Simulation summary

bilayer of SnSSe (Se-Sn-S from the bottom) on SnSSe (S-Sn-Se from the bottom) with its upper layer shifted 1/6 of the cell's long diagonal from AbC CbA stacking, sites lettered from the bottom, anions in capitals, AbC AcB is at 1/3
functional: r2SCAN+rVV10
remark: not checked against measurements
total energy relative to the AbC AcB stacking: 50.22 meV per unit cell
vdW gap d_vdW (atomic plane to atomic plane): 3.607 Å
electrostatic potential step Δφ across the slab (vacuum above minus below): 1.1 mV

antiparallel bilayer of CdI2-type ZnI2 with its upper layer shifted 5/12 of the cell's long diagonal from AbC CbA stacking, sites lettered from the bottom, anions in capitals, AbC AcB is at 1/3
functional: r2SCAN+rVV10
remark: not checked against measurements
total energy relative to the AbC AcB stacking: 7.49 meV per unit cell
vdW gap d_vdW (atomic plane to atomic plane): 3.640 Å
electrostatic potential step Δφ across the slab (vacuum above minus below): 1.4 mV

ZrS2 under HfSSe (S-Hf-Se from the bottom), AbC BaC-stacked bilayer, atomic planes listed from the bottom, A/B/C for anions, layers strained to share one in-plane unit cell
functional: DFT (LDA)
remark: not checked against measurements
total energy relative to the AbC AcB stacking: 2.03 meV per unit cell
vdW gap d_vdW (atomic plane to atomic plane): 2.883 Å
electrostatic potential step Δφ across the slab (vacuum above minus below): -61.7 mV
in-plane rigid-layer mode frequency: 13.6 cm^-1
LB mode frequency (rigid-layer approximation): 36.1 cm^-1

a bilayer of HfSSe (S-Hf-Se from the bottom) on SnS2 with its upper layer shifted 1/6 of the cell's long diagonal from AbC CbA stacking, sites lettered from the bottom, anions in capitals, strained to a common lattice, AbC AcB is at 1/3
functional: r2SCAN+rVV10
remark: not checked against measurements
total energy relative to the AbC AcB stacking: 37.64 meV per unit cell
vdW gap d_vdW (atomic plane to atomic plane): 3.423 Å
electrostatic potential step Δφ across the slab (vacuum above minus below): -69.7 mV